rev-vdW-DF2//PBE0-D3(BJ) predicts that the gas-phase reaction Al(CH3CH(CH2)CH3)2(hfac) → Al(CH3CH(CH2)CH3)(hfac)(CH3) + CH3CHCH2 (hfac: hexafluoroacetylacetonate) (remark: the same calculation in ωB97M-V missed its lab check on main-group barriers) has an activation enthalpy of an individual reaction step at 298 K of 199.5 kJ/mol.